First-principles data

BiCa2O6Ta (Pmm2, #25) by TPSS -> calculated lowest direct bandgap 2.146 eV
Cl3Cs2GeI3 (R3m, #160) by PBEsol -> calculated band gap 0.23 eV
AlAuMn2 (P4/mmm, #123) by LDA -> formation energy from the elements 0.04 eV atom⁻¹
BeO2Sr (Cmcm, #63) by PBE -> highest Gamma-point phonon wavenumber of the calculated cell 894.6 1/cm
Ag3Pd3Sn2 (Pmm2, #25) by MACE-MPA-0 (machine-learned potential) -> Hill shear modulus 24.19 GPa, Hill Young's modulus EH 66.68 GPa
MgS2SeZn2 (P3m1, #156), (0001) in-plane biaxial strain of +1.5% by revPBE -> strain energy 3.527 meV per atom, mean in-plane stress (negative in compression) 1.654 GPa
Ag3Sn (Pm-3m, #221) by LDA -> ν (Hill average) 0.386, longitudinal acoustic velocity (polycrystalline average) 3.837 km/s, speed of sound (shear waves, polycrystal) 1.656 km/s, Debye temperature from elastic constants 214.3 K
titanium orthosilicate (TiSiO4) (P2, #3) by r2SCAN -> cell parameter a 5.753 Å, length of lattice vector b 5.255 Å, lattice parameter c 9.174 Å, ρ 2.514 g/cm³, mean nearest-neighbour (NN) spacing 1.672 Å, conventional unit cell angle β 90.25 degrees
Te4TiZr (Cmc21, #36) by vdW-DF-C09 -> DOS near EF (about ±0.4 eV) 0.625 states/eV per atom
GeS4Sb2 (R-3m, #166) by r2SCAN -> DOS near EF (about ±0.2 eV) 0.375 states/eV per atom
CaF2-type nickel disilicide by PBEsol (remark: without LO-TO splitting) -> highest phonon wavenumber at q = 0 (without LO–TO splitting) 330 1/cm
Sc2InAlN4 (C2/m), +0.8% uniaxial strain along [100] by LAK -> calculated lowest direct bandgap 2.388 eV
titanium nitride (TiN), lattice parameters set to ZrN values by PBE -> DOS near EF (about ±0.2 eV) 0.584 states/eV per atom, avg. Fermi velocity vF 5.482 10⁵ m/s
MgO4Sn3 (Cm, #8), ε_[001] = -1.2%, uniaxial by SevenNet-l3i5+D3(BJ) (machine-learned potential) (remark: doubtful: it relaxed to a cell whose proportions differ from the given one's by over 8%; without LO-TO splitting) -> highest phonon wavenumber at q = 0 (without LO–TO splitting) 463 1/cm
Cd2Sn4S3Se3 (P2/m), +3% biaxial strain in the (100) plane, other dimensions held by PBEsol -> mean nearest-neighbour (NN) spacing 2.854 Å, shortest center-to-vertex distance in the Se coordination polyhedron 2.718 Å, longest Se bond length in the first coordination shell 3.064 Å
AlLa2O6V (P4/mmm, #123) by PBEsol -> atomic volume 11.1 Å³ per atom
AsGa3P2 (C2221, #20) by PBE -> formation energy from the elements -0.39 eV atom⁻¹
C3MoSi3W2 (I4mm, #107) by PET-MAD-S 1.6 (machine-learned potential) -> lowest zone-centre optic mode frequency (negative when imaginary) -208.1 1/cm
As2Cl2Na3V (Fmm2, #42), pressure: 1 GPa by PBE -> CBM effective mass 0.75 m_e
AlNbO4 (Pnc2), -2.25% biaxial strain in the (100) plane, other dimensions held by MACE-MPA-0 (machine-learned potential) -> strain energy 14.26 meV per atom, mean in-plane stress (negative in compression) -10.18 GPa
CoNi4Si10 (R-3m, #166), pressure: 3 GPa by PBE -> calculated band gap 0.00 eV
Cs4I12SnZr (R-3m, #166) by rev-vdW-DF2 -> mh* (harmonic average over directions) 0.994 m_e
AlN2Sc (P4/mmm, #123), (110) in-plane biaxial strain of +0.8% by LDA -> atomic volume 9.8 Å³ per atom
ZnNi2O4 (Fd-3m), +2.4% biaxial strain in the (111) plane by PBE (remark: doubtful: the average over energy may be far from the value at the Fermi level itself, and can even change the other way) -> near-EF spin polarization 87.07 %